DFT results

RuAl [Pm-3m], Ca migration by the vacancy mechanism, on Ru's site, paired with a vacancy of Ru, rich limits set by the pure elements or spontaneous vacancies, ignoring other compounds
functional: RPBE on r2SCAN geometries
remark: the same calculation in r2SCAN missed its lab check; an upper bound; diffusion in real samples may be far faster
diffusion activation energy at the equilibrium vacancy concentration under Ru-rich conditions: 3.36 eV
diffusion activation energy at the equilibrium vacancy concentration under Al-rich conditions: 2.09 eV

a-InGaZnO4 obtained at a quenching rate of 3 K ps⁻¹, O atom (bonded to 1 In, 1 Ga and 1 Zn; 2.47 Å from the defect) at interstitial H (charge -1; as H on metal; nearest metals Zn at 1.6 Å, Ga at 1.7 Å, Zn at 3.0 Å, Ga at 3.2 Å and In at 3.3 Å)
functional: LAK on r2SCAN geometries
remark: such values missed their lab check; a learned potential made the glass; usually not the lowest form at this charge
¹⁷O NMR quadrupolar coupling parameter C_Q: 2.83 MHz

corundum (alumina), S substitutional on O, charge +1, spin 1/2, about C2 symmetry, nucleus: O with 4 Al at 1.87 to 2.00 Å, 2.67 Å from the atom with the most spin, mean of 2 alike
functional: DD-PBE0 on HSE06 geometries
remark: this charge is never the stable one
Fermi contact hyperfine coupling a_iso of ¹⁷O: -8.54 MHz
electron–nuclear dipolar coupling constant T for ¹⁷O (A∥ = A_iso + 2T): -6.52 MHz
electric quadrupole interaction constant eQV_zz/h of O-17: 2.59 MHz
local spin population from Voronoi analysis: 0.036 electrons

cobalt disilicide [Fm-3m, no. 225], Cd diffusion by exchange with a vacancy, substitutional on the Si site, paired with V_Si
functional: optB86b-vdW on r2SCAN geometries
remark: not checked against measurements; a structure wasn't relaxed in its final electronic state; the host rearranges differently round the pair and the lone vacancy
Eb(solute–vacancy), with Eb > 0 for attraction: 0.79 eV

amorphous ternary oxide containing gallium and zinc in a mole ratio of 2 to 1, Ga atom (bonded to 4 O; 3.15 Å from the defect) at an O vacancy holding one H (charge -1; as H on metal; the missing O was bonded to 2 Ga and 1 Zn; nearest metals Ga at 1.7 Å, Zn at 2.0 Å, Ga at 2.5 Å, Zn at 3.0 Å and Ga at 3.1 Å)
functional: r2SCAN
remark: such values missed their lab check; a learned potential made the glass; metals trap two of the electrons
NQCC C_Q for Ga-71: -15.2 MHz
asymmetry parameter of the nuclear quadrupole interaction: 0.60

β-Si3N4(0001) (6.0 NH2/nm², 6.0 NH/nm²), C atom (in a molecule with no bond to the surface; bonded to 3 H and N; one of 4 alike) of intact adsorbed Mo(NtBu)2(NMe2)2, coverage 0.67 × 10¹⁴ cm⁻²
functional: r2SCAN ΔSCF on r2SCAN+rVV10 geometries
remark: not checked against measurements
C 1s CLS vs. C bonded to 3 H and N in gaseous Mo(N-t-Bu)2(NMe2)2: -0.89 eV
initial-state part of the C 1s shift (relative to C bonded to 3 H and N in gaseous Mo(NtBu)2(NMe2)2): 0.01 eV
final-state (screening) part of the C 1s shift (relative to C bonded to 3 H and N in gaseous Mo(NtBu)2(NMe2)2): -0.90 eV

gas-phase reaction IrF6 + CH3SH → Ir(CH3S)F5 + HF
functional: transition-state theory with Eckart tunneling on ωB97M-V//ωB97X-D3(BJ)
remark: this method missed its lab check on rates; one step's saddle wasn't found in DFT; needs a change of spin, so may be far slower; strong spin-orbit coupling is left out
decadic logarithm of the per-collision reaction probability at 100 °C, quartet pathway, high-pressure limit: -3.8
decadic logarithm of the per-collision reaction probability at 200 °C, quartet pathway, high-pressure limit: -3.6
decadic logarithm of the per-collision reaction probability at 300 °C, quartet pathway, high-pressure limit: -3.5
decadic logarithm of the per-collision reaction probability at 400 °C, quartet pathway, high-pressure limit: -3.5

Ta4N5 [I4/m, no. 87], B_i diffusion
functional: PBEsol on rescaled r2SCAN geometries
remark: not checked against measurements; the barrier for three-dimensional diffusion is at rougher settings; one hop wasn't confirmed by a DFT saddle, so a barrier may be higher; a lower path may have been missed
3D migration energy barrier Em without zero-point correction: 3.69 eV
ZPE-corrected 3D migration barrier (ZPE from r2SCAN): 3.65 eV

Si(100)-(2×1), with one Cl on each dimer atom, etch step (*Si)2(*SiCl)SiCl + Cl(g) → (*Si)(*SiCl)SiCl2 + *Si• (Cl• breaking the Si-Si back bond; biaxially strained by +2%), 1.23 nm² cell
functional: RPBE//r2SCAN+rVV10
remark: not checked against measurements; without the halogen atom's spin-orbit coupling
adsorption energy of the unreacted molecule (negative = exothermic): -0.11 eV
energy of the product relative to the separated reactants: -0.81 eV

monoclinic hafnium oxide [P21/c, no. 14], Si substitutional on Hf neighboring a Si substitutional on Hf, charge +1, spin 1/2, about C1 symmetry, nucleus: Hf with 7 O at 2.01 to 2.27 Å, 2.27 Å from the atom with the most spin
functional: HSE06
remark: the isotropic part lacks core polarization
smallest-magnitude principal value of the ¹⁷⁷Hf hyperfine tensor: -20.3 MHz
intermediate-magnitude principal value of the ¹⁷⁷Hf hyperfine tensor: -20.7 MHz
largest-magnitude principal value of the ¹⁷⁷Hf hyperfine tensor: -23.5 MHz

amorphous indium zinc oxide (In:Zn = 5:1 in atomic ratio) with interstitial oxygen, where it rests as peroxide at charge 0, bond lengths O–Zn 2.02, 2.04 Å and O–In 2.26 Å on one end, O–In 2.14, 2.15 Å on the other
functional: HISS
remark: a learned potential made the glass; not checked against measurements, and a related check on crystals missed; one site in one model; includes a lasting rearrangement of the glass
(0/2-) thermodynamic transition level below the conduction band edge: 1.16 eV
(0/2-) thermodynamic transition level above the valence band edge: 1.65 eV

zinc selenide [F-43m, no. 216], Se-site N in the core of the 30° Se-core Shockley partial, Burgers vector 1/6⟨112⟩ on the (111) glide plane, line ∥ ⟨110⟩, lowest core energy found, defect spacing 16.0 Å along the line
functional: HSE06 on r2SCAN geometries
remark: not checked against measurements; includes the potential of a charged line, which depends on the cell
charge transition level ε(+1/-1) at the dislocation core, relative to the bulk VBM: 1.43 eV

CH2CHCH2 on Ir(100), slab cell with a surface area of 1.19 nm²
functional: r2SCAN+rVV10//rev-vdW-DF2
remark: at best metastable in rev-vdW-DF2; a forced packing, past saturation
adsorbate formation energy averaged over the layer, 5.9 nm⁻², with chemical potentials set by CH4(g) and H2(g): 2.40 eV

gaseous V(SiMe3)Cl3, name: trichloro(trimethylsilyl)vanadium
functional: ωB97M-V//ωB97X-D3(BJ)
V(3d) character of the hole left by vertical ionisation: 82 %
Cl(3p) character of the hole left by vertical ionisation: 15 %
r_rms (ionized orbital, vertical ionization): 1.2 Å

NH/TiN(111) (1 ML, bulk-continuation N sites), C atom (bonded to 3 H and Al; one of 2 alike) of intact adsorbed AlMe2(OiPr), coverage 1.08 × 10¹⁴ cm⁻²
functional: r2SCAN+rVV10
remark: an idealized termination
bond length d(C-H): 1.10 Å
bond length d(C-Al): 2.00 Å
height relative to the topmost heavy atom of the surface before adsorption: 3.0 Å

Sc/Sb co-substituted anatase TiO2 with 1 Sc and 1 Sb on the Ti sublattice per 16 f.u., most stable configuration found, fully relaxed cell
functional: PBEsol
remark: the same calculation in r2SCAN+rVV10 missed its lab check; these methods wrongly put other TiO2 phases below rutile
energy relative to rutile: -41.0 meV per formula unit

MgZn7Se8 [F-43m, no. 216], Te substitutional on Se, ordered alloy, 16e site, 4 Zn neighbours at a mean 2.47 Å
functional: r2SCAN
Bader charge of the Te atom in charge state 0: -0.61 e

wurtzite GaN [P63mc], interstitial Ag, charge +2, spin 1/2, about Cs symmetry, nucleus: Ag with 5 N at 2.07 to 2.45 Å and 5 Ga at 2.35 to 2.57 Å, part of the defect, 2.07 Å from the atom with the most spin
functional: DD-PBE0 on HSE06 geometries
local spin population from Voronoi analysis: 0.118 electrons

hydroxylated wurtzite ZnO(0001) surface with a bridging OH density of 5.6 nm⁻², reaction O-H* + Zn(iPr)2 → O-Zn(iPr)* + C3H8 (first ligand exchange), in-plane supercell area 1.08 nm²
functional: HSE06-D3(BJ)//r2SCAN+rVV10
remark: r2SCAN+rVV10 missed its lab check on barriers; a barrierless path may exist; a lower path may exist; the polar slab has an unscreened field
ΔE‡ (from the adsorbed state): 0.57 eV
ΔE‡ measured from the infinitely separated reactants: -0.82 eV
Ea,rev (from adsorbed products): 1.35 eV
ΔE‡_overall, largest rise from any state to a subsequent one, desorption step included: 0.57 eV

diamond (carbon), substitutional Pt impurity, μ_tot(q = 0) = 0 μB, μ_tot(q = -1) = 1 μB, q = -1 in a metastable atomic configuration
functional: HISS
remark: the spin is unsure
ΔQ in the one-dimensional configuration coordinate diagram (0/-1): 0.91 amu^½ Å
largest atom displacement on changing charge state, 0/-1: 0.07 Å

6-layer stack of BN in Ab Bc Ca Ab Bc Ab stacking, sites labeled bottom to top, uppercase for anions and lowercase for cations
functional: optB86b-vdW
remark: not checked against measurements
valence band edge Ev relative to the vacuum above the top surface: -5.570 eV
energy of the conduction band bottom with the top-side vacuum level set to zero: -1.733 eV

initially bare tetragonal SrTiO3(001), TiO2-ended, after replacing 7.4 O per nm² by 2 Cl each, removal of one surface atom as SrCl2(g), 1.21 nm² cell
functional: RPBE//r2SCAN+rVV10
remark: not checked against measurements; a rebuilt layer, which a real surface needn't reach; an upper bound
energy required for removal at the least strongly held site found, any ligands being taken from the surface: 1.51 eV

Si/Ti-terminated TiSi(210) with F at the transition state for inward diffusion, axes b < c < a, 1.0 F atoms/nm², between its most stable site on the surface and that up to 2.15 Å deep
functional: rev-vdW-DF2
F local-mode frequency, lower of two normal to the migration path, host frozen: 379 cm^-1
F vibrational frequency (higher of two transverse modes, frozen lattice): 460 cm^-1

one additional O atom incorporated in an amorphous Ni60Nb40 matrix, mean of the values at each cell's most stable position
functional: r2SCAN
remark: a most stable site has a host atom moved to another place, and a lower one may have been missed; a learned potential made the glass
r_min from O to the host: 2.08 Å
coordination number of O: 5.3